Calculated properties

| formula | symmetry | case | method | theoretical band gap [eV] |
|---|---|---|---|---|
| ZrPdSn | Pnma | (100) facet, 13.0 Å film | vdW-DF2 | 0.0 |
| Hf2N | Pnnm | (001) surface, 9.6 Å film | HSE06 hybrid DFT | 0.0 |
| CdZnGe2As4 | I-4 | - | HSEsol | 0.8 |
| TiSnS₃Se | Imm2 | (110) facet, 10.1 Å film | optB88-vdW | 0.6 |
| Hf2S3Se | Pm | - | HSE06+D3 | 1.6 |
| AcZnAsO | P4/nmm | - | DFT (PBEsol) | 0.3 |
| TiTaMn | - | (110) film, about 11 Å thick | HSE06 hybrid DFT | 0.0 |
| Y₂GaSi₂ | - | slab cut parallel to the (100) plane, about 8 Å thick (on the ordered crystal's own axes), with La for the outermost Y | HSE06 hybrid DFT | 0.0 |
| Pt₂Pd₄In | C2/m | (110) facet, 10.7 Å film | HSE06 hybrid DFT | 0.0 |
| LaInPo₂ | Amm2 | (010) facet, 8.9 Å film | HSE06 hybrid DFT | 1.1 |
| Sc₂GaSn₃ | I4₁/amd | (001) facet, 15.1 Å film | HISS | 0.0 |
| Pd4AuIn | C2/m | (100) surface, 4.2 Å film | r2SCAN meta-GGA | 0.0 |